Simulation summary

* silicon carbodiimide nitride (space group #41), W_i defect: DD-RSH-CAM (remark: a lower state may be missing; this method missed its lab check on levels) zero-phonon transition energy for electron capture by the q = +1 defect 4.36 eV, lattice relaxation energy for electron capture by the +1 charge state 1.19 eV, average phonon energy for electron capture in charge state +1 72 meV, lower limit on the Huang–Rhys factor for electron capture by a center of charge +1 16.6, classical activation energy for non-radiative electron capture by a centre of charge +1 2.10 eV, luminescence band maximum for radiative capture of an electron by the defect with charge +1 3.17 eV
* aluminum antimonide (space group #216), vanadium replacing aluminum: HSE06 (remark: this method missed its lab check on levels) zero-phonon line (ZPL) for hole capture at q = -1 0.95 eV, Franck-Condon shift d_FC for capture of a hole by a center of charge -1 0.16 eV, average phonon energy for hole capture in charge state -1 26 meV, lower-bound Huang-Rhys factor for capture of a hole by the defect with charge -1 6.2, classical hole capture barrier (q = -1) 0.97 eV, E_em (radiative h⁺ capture, initial charge -1) 0.79 eV
* rhombohedral barium titanate, Co_i defect: DD-RSH-CAM (remark: a lower state may be missing; this method missed its lab check on levels) zero-phonon transition energy for electron capture by the q = +3 defect 3.21 eV, lattice relaxation energy for electron capture by the +3 charge state 1.41 eV, average phonon energy for electron capture in charge state +3 81 meV, lower limit on the Huang–Rhys factor for electron capture by a center of charge +3 17.4, classical activation energy for non-radiative electron capture by a centre of charge +3 0.57 eV, luminescence band maximum for radiative capture of an electron by the defect with charge +3 1.80 eV
* luzonite Ga3AlAs4 (space group P-43m), Bi on Al's site, an ordered alloy: r2SCAN with HSE06 band edges zero-phonon line (ZPL) for hole capture at q = 0 0.90 eV, Franck-Condon shift d_FC for capture of a hole by a center of charge 0 0.09 eV, photoluminescence linewidth at room temperature for recombination of a valence-band hole with the defect in charge state 0 0.16 eV
* Bi3SbTe6 (space group #166), Ru_i defect, ordered alloy: r2SCAN+rVV10 with HSE06 band edges (remark: a lower state may be missing; a charge may not be stable; this method missed its lab check on levels) zero-phonon line (ZPL) for hole capture at q = +1 0.36 eV, Franck-Condon shift d_FC for capture of a hole by a center of charge +1 0.06 eV, photoluminescence linewidth at room temperature for recombination of a valence-band hole with the defect in charge state +1 0.14 eV
* Ga3AlP4 (space group P-43m), Ru on Al's site, an ordered alloy: r2SCAN with HSE06 band edges zero-phonon transition energy for electron capture by the q = +1 defect 1.16 eV, lattice relaxation energy for electron capture by the +1 charge state 0.20 eV, average phonon energy for electron capture in charge state +1 30 meV, lower limit on the Huang–Rhys factor for electron capture by a center of charge +1 6.9, classical activation energy for non-radiative electron capture by a centre of charge +1 1.13 eV, full width at half maximum of the emission band at room temperature for electron capture at charge +1 0.25 eV
* 2H-MoTe2 (space group P63/mmc), Br on Te's site: HSE06 (remark: this method missed its lab check on levels) zero-phonon line (ZPL) for hole capture at q = 0 0.77 eV, Franck-Condon shift d_FC for capture of a hole by a center of charge 0 0.18 eV, average phonon energy for hole capture in charge state 0 21 meV, lower-bound Huang-Rhys factor for capture of a hole by the defect with charge 0 8.5, classical hole capture barrier (q = 0) 0.48 eV, E_em (radiative h⁺ capture, initial charge 0) 0.59 eV
* rhombohedral YOF (space group R-3m), vanadium (V, which isn't a vacancy) on Y's site: HSE06 (remark: this method missed its lab check on levels) zero-phonon transition energy for electron capture by the q = +1 defect 3.57 eV, lattice relaxation energy for electron capture by the +1 charge state 1.65 eV, average phonon energy for electron capture in charge state +1 80 meV, lower limit on the Huang–Rhys factor for electron capture by a center of charge +1 20.7, classical activation energy for non-radiative electron capture by a centre of charge +1 0.56 eV, luminescence band maximum for radiative capture of an electron by the defect with charge +1 1.92 eV
* Al8SbAs7 (space group #216), Ni_Al defect, ordered alloy, 16e site, 3 As + 1 Sb neighbours at a mean 2.49 Å: HSE06 (remark: this method missed its lab check on levels) zero-phonon transition energy for electron capture by the q = 0 defect 1.17 eV, lattice relaxation energy for electron capture by the 0 charge state 0.15 eV, average phonon energy for electron capture in charge state 0 35 meV, lower limit on the Huang–Rhys factor for electron capture by a center of charge 0 4.2, classical activation energy for non-radiative electron capture by a centre of charge 0 1.77 eV, luminescence band maximum for radiative capture of an electron by the defect with charge 0 1.03 eV
* lead zirconate (space group #55), Si_Pb defect, site 4g, CN = 4 (O), d_avg = 2.50 Å: r2SCAN with HSE06 band edges (remark: a lower state may be missing) zero-phonon line (ZPL) for hole capture at q = 0 2.58 eV, Franck-Condon shift d_FC for capture of a hole by a center of charge 0 1.23 eV, average phonon energy for hole capture in charge state 0 65 meV, lower-bound Huang-Rhys factor for capture of a hole by the defect with charge 0 19.0, classical hole capture barrier (q = 0) 0.37 eV, photoluminescence linewidth at room temperature for recombination of a valence-band hole with the defect in charge state 0 0.72 eV
* HZO (space group #4), Au_i defect, ordered alloy: r2SCAN with HSE06 band edges (remark: a lower state may be missing; the carriers may be the host's own) zero-phonon line (ZPL) for hole capture at q = -1 2.97 eV, Franck-Condon shift d_FC for capture of a hole by a center of charge -1 1.02 eV, average phonon energy for hole capture in charge state -1 52 meV, lower-bound Huang-Rhys factor for capture of a hole by the defect with charge -1 19.8, classical hole capture barrier (q = -1) 0.92 eV, photoluminescence linewidth at room temperature for recombination of a valence-band hole with the defect in charge state -1 0.62 eV
* Al7BN8 (space group Cm), Sr on B's site, an ordered alloy: r2SCAN with HSE06 band edges + a polaron self-interaction correction (remark: this method missed its lab check on levels) zero-phonon transition energy for electron capture by the q = 0 defect 4.00 eV, lattice relaxation energy for electron capture by the 0 charge state 0.73 eV, average phonon energy for electron capture in charge state 0 81 meV, lower limit on the Huang–Rhys factor for electron capture by a center of charge 0 9.0, classical activation energy for non-radiative electron capture by a centre of charge 0 3.67 eV, full width at half maximum of the emission band at room temperature for electron capture at charge 0 0.60 eV
* rutile germanium dioxide, Ba_Ge defect: HSE06 zero-phonon line (ZPL) for hole capture at q = -2 1.96 eV, Franck-Condon shift d_FC for capture of a hole by a center of charge -2 0.92 eV, average phonon energy for hole capture in charge state -2 57 meV, lower-bound Huang-Rhys factor for capture of a hole by the defect with charge -2 16.0, classical hole capture barrier (q = -2) 0.29 eV, E_em (radiative h⁺ capture, initial charge -2) 1.04 eV
* 2H-molybdenum diselenide (space group #194), Bi_Se defect: HSE06 (remark: not checked against measurements) zero-phonon transition energy for electron capture by the q = 0 defect 1.19 eV, lattice relaxation energy for electron capture by the 0 charge state 0.09 eV, average phonon energy for electron capture in charge state 0 23 meV, lower limit on the Huang–Rhys factor for electron capture by a center of charge 0 3.7, classical activation energy for non-radiative electron capture by a centre of charge 0 3.55 eV, luminescence band maximum for radiative capture of an electron by the defect with charge 0 1.11 eV
* c-boron nitride, Pt_B defect: r2SCAN with HSE06 band edges zero-phonon line (ZPL) for hole capture at q = -1 3.80 eV, Franck-Condon shift d_FC for capture of a hole by a center of charge -1 0.52 eV, average phonon energy for hole capture in charge state -1 113 meV, lower-bound Huang-Rhys factor for capture of a hole by the defect with charge -1 4.6, classical hole capture barrier (q = -1) 5.11 eV, photoluminescence linewidth at room temperature for recombination of a valence-band hole with the defect in charge state -1 0.58 eV
* ZnMgO2 (space group #26), Rh_Mg defect, ordered alloy: HSE06 zero-phonon transition energy for electron capture by the q = +1 defect 2.08 eV, lattice relaxation energy for electron capture by the +1 charge state 1.40 eV, average phonon energy for electron capture in charge state +1 62 meV, lower limit on the Huang–Rhys factor for electron capture by a center of charge +1 22.7, classical activation energy for non-radiative electron capture by a centre of charge +1 0.08 eV
* zirconium silicate (space group #141), Er_Si defect: r2SCAN with HSE06 band edges + a polaron self-interaction correction (remark: this method missed its lab check on levels) zero-phonon transition energy for electron capture by the q = 0 defect 4.54 eV, lattice relaxation energy for electron capture by the 0 charge state 1.50 eV, average phonon energy for electron capture in charge state 0 81 meV, classical activation energy for non-radiative electron capture by a centre of charge 0 1.54 eV, full width at half maximum of the emission band at room temperature for electron capture at charge 0 0.86 eV
* Al3InAs4 (space group #215), Au_In defect, ordered alloy: DD-RSH-CAM zero-phonon line (ZPL) for hole capture at q = -2 1.15 eV, Franck-Condon shift d_FC for capture of a hole by a center of charge -2 0.17 eV, average phonon energy for hole capture in charge state -2 29 meV, lower-bound Huang-Rhys factor for capture of a hole by the defect with charge -2 6.0, classical hole capture barrier (q = -2) 1.37 eV, E_em (radiative h⁺ capture, initial charge -2) 0.98 eV
* hafnium silicate (space group #141), Cu_Si defect: r2SCAN with HSE06 band edges (remark: this method missed its lab check on levels) zero-phonon transition energy for electron capture by the q = -1 defect 4.03 eV, lattice relaxation energy for electron capture by the -1 charge state 0.91 eV, average phonon energy for electron capture in charge state -1 76 meV, lower limit on the Huang–Rhys factor for electron capture by a center of charge -1 12.0, classical activation energy for non-radiative electron capture by a centre of charge -1 2.69 eV, full width at half maximum of the emission band at room temperature for electron capture at charge -1 0.65 eV
* AlInP2 (space group #115), Sn_P defect: r2SCAN with HSE06 band edges (remark: this method missed its lab check on levels) zero-phonon transition energy for electron capture by the q = 0 defect 1.29 eV, lattice relaxation energy for electron capture by the 0 charge state 0.27 eV, average phonon energy for electron capture in charge state 0 28 meV, lower limit on the Huang–Rhys factor for electron capture by a center of charge 0 9.7, classical activation energy for non-radiative electron capture by a centre of charge 0 0.94 eV, full width at half maximum of the emission band at room temperature for electron capture at charge 0 0.29 eV
* Ge4Se3S (space group P-1), Ir on Ge's site, an ordered alloy, on the 2i site with 1 S + 2 Se neighbours at a mean 2.53 Å: r2SCAN+rVV10 with HSE06 band edges (remark: a charge may not be stable) zero-phonon transition energy for electron capture by the q = 0 defect 0.73 eV, lattice relaxation energy for electron capture by the 0 charge state 0.29 eV, average phonon energy for electron capture in charge state 0 18 meV, lower limit on the Huang–Rhys factor for electron capture by a center of charge 0 16.0, classical activation energy for non-radiative electron capture by a centre of charge 0 0.17 eV, full width at half maximum of the emission band at room temperature for electron capture at charge 0 0.29 eV
* Al2SbAs (space group P-4m2), interstitial Cr, an ordered alloy: HSE06 (remark: a lower state may be missing; a charge may not be stable; this method missed its lab check on levels) zero-phonon transition energy for electron capture by the q = +2 defect 1.14 eV, lattice relaxation energy for electron capture by the +2 charge state 0.14 eV, average phonon energy for electron capture in charge state +2 31 meV, lower limit on the Huang–Rhys factor for electron capture by a center of charge +2 4.6, classical activation energy for non-radiative electron capture by a centre of charge +2 1.81 eV, luminescence band maximum for radiative capture of an electron by the defect with charge +2 1.01 eV
* wurtzite cadmium sulfide, Pb_Cd defect: HSE06 zero-phonon transition energy for electron capture by the q = +1 defect 1.38 eV, lattice relaxation energy for electron capture by the +1 charge state 0.53 eV, average phonon energy for electron capture in charge state +1 35 meV, lower limit on the Huang–Rhys factor for electron capture by a center of charge +1 15.2, classical activation energy for non-radiative electron capture by a centre of charge +1 0.34 eV, luminescence band maximum for radiative capture of an electron by the defect with charge +1 0.85 eV
* ferroelectric LiNbO3 (space group R3c), Rh on Nb's site: DD-RSH-CAM zero-phonon transition energy for electron capture by the q = -1 defect 3.43 eV, lattice relaxation energy for electron capture by the -1 charge state 1.09 eV, average phonon energy for electron capture in charge state -1 90 meV, lower limit on the Huang–Rhys factor for electron capture by a center of charge -1 12.1, classical activation energy for non-radiative electron capture by a centre of charge -1 1.24 eV, luminescence band maximum for radiative capture of an electron by the defect with charge -1 2.33 eV